V3Mo2Al (space group P4/mmm, #123) was studied in r2SCAN meta-GGA, where its energy width ΔE of the hyperbolic window equals 0.00 eV and its average imaginary part of the interband relative permittivity (800–2500 nm) equals 55. Within r2SCAN meta-GGA, SrPdCu (space group Imma, #74) is found to have an energy width ΔE of the hyperbolic window of 0.00 eV and an average imaginary part of the interband relative permittivity (800–2500 nm) of 37. TaNbMo3 (space group C2/m, #12) was studied in r2SCAN meta-GGA, where its energy width ΔE of the hyperbolic window equals 0.00 eV and its average imaginary part of the interband relative permittivity (800–2500 nm) equals 44. Within r2SCAN meta-GGA, CaAg4ZnGa2 (space group R-3m, #166) is found to have an energy width ΔE of the hyperbolic window of 0.00 eV and an average imaginary part of the interband relative permittivity (800–2500 nm) of 37. Within r2SCAN meta-GGA, Ta4AlGeC2 (space group P-6m2) is found to have an energy width ΔE of the hyperbolic window of 0.00 eV and an average imaginary part of the interband relative permittivity (800–2500 nm) of 33. Within r2SCAN meta-GGA, Ni3Cu2Zn4 (space group C2/m, #12) is found to have an energy width ΔE of the hyperbolic window of 0.00 eV and an average imaginary part of the interband relative permittivity (800–2500 nm) of 33. Within r2SCAN meta-GGA, Sr3Zn9Al2 (space group Immm, #71) is found to have an energy width ΔE of the hyperbolic window of 0.00 eV and an average imaginary part of the interband relative permittivity (800–2500 nm) of 54. La3Ni2PtZn3 (space group P-62m, #189) was studied in r2SCAN meta-GGA, where its energy width ΔE of the hyperbolic window equals 0.00 eV and its average imaginary part of the interband relative permittivity (800–2500 nm) equals 44. Within r2SCAN meta-GGA, Hf2Ni3Cu2 (space group C2/m, #12) is found to have an energy width ΔE of the hyperbolic window of 0.00 eV and an average imaginary part of the interband relative permittivity (800–2500 nm) of 47. Within r2SCAN meta-GGA, LaZr4S8 (space group R-3m, #166) is found to have an energy width ΔE of the hyperbolic window of 0.91 eV and an average imaginary part of the interband relative permittivity (800–2500 nm) of 3.6. Within r2SCAN meta-GGA, CuGa6 (space group Cmcm, #63) is found to have an energy width ΔE of the hyperbolic window of 0.00 eV and an average imaginary part of the interband relative permittivity (800–2500 nm) of 96. CaCo4P2 (space group P42/mnm, #136) was studied in r2SCAN meta-GGA, where its energy width ΔE of the hyperbolic window equals 0.00 eV and its average imaginary part of the interband relative permittivity (800–2500 nm) equals 39. Within r2SCAN meta-GGA, Sc2MgHf (space group R-3m, #166) is found to have an energy width ΔE of the hyperbolic window of 0.00 eV and an average imaginary part of the interband relative permittivity (800–2500 nm) of 43. Within r2SCAN meta-GGA, ordered VW0.25Mo0.75 (space group Pmmm, #47) is found to have an energy width ΔE of the hyperbolic window of 0.00 eV and an average imaginary part of the interband relative permittivity (800–2500 nm) of 32. CoZnGa (space group Pmmm, #47) was studied in r2SCAN meta-GGA, where its energy width ΔE of the hyperbolic window equals 0.00 eV and its average imaginary part of the interband relative permittivity (800–2500 nm) equals 49. Within r2SCAN meta-GGA, Sc4RhPd2 (space group Cmmm, #65) is found to have an energy width ΔE of the hyperbolic window of 0.00 eV and an average imaginary part of the interband relative permittivity (800–2500 nm) of 33. La3Pt3Zn (space group Cmcm, #63) was studied in r2SCAN meta-GGA, where its energy width ΔE of the hyperbolic window equals 0.00 eV and its average imaginary part of the interband relative permittivity (800–2500 nm) equals 40. Within r2SCAN meta-GGA, AgInSn3 (space group C2/m, #12) is found to have an energy width ΔE of the hyperbolic window of 0.00 eV and an average imaginary part of the interband relative permittivity (800–2500 nm) of 72. LaPd6Si4 (space group P-6m2) was studied in r2SCAN meta-GGA, where its energy width ΔE of the hyperbolic window equals 0.00 eV and its average imaginary part of the interband relative permittivity (800–2500 nm) equals 38. Sc2PtSi (space group P21/m, #11) was studied in r2SCAN meta-GGA, where its energy width ΔE of the hyperbolic window equals 0.00 eV and its average imaginary part of the interband relative permittivity (800–2500 nm) equals 34. Within r2SCAN meta-GGA, Nb2WMn (space group P4/mmm, #123) is found to have an energy width ΔE of the hyperbolic window of 0.00 eV and an average imaginary part of the interband relative permittivity (800–2500 nm) of 58. Within r2SCAN meta-GGA, YMgCu2 (space group Amm2, #38) is found to have an energy width ΔE of the hyperbolic window of 0.00 eV and an average imaginary part of the interband relative permittivity (800–2500 nm) of 37. Within r2SCAN meta-GGA, Sr2Ag3In4Ge (space group P-4m2) is found to have an energy width ΔE of the hyperbolic window of 0.00 eV and an average imaginary part of the interband relative permittivity (800–2500 nm) of 38. Within r2SCAN meta-GGA, Mg3Pt7 (space group C2/m, #12) is found to have an energy width ΔE of the hyperbolic window of 0.00 eV and an average imaginary part of the interband relative permittivity (800–2500 nm) of 58.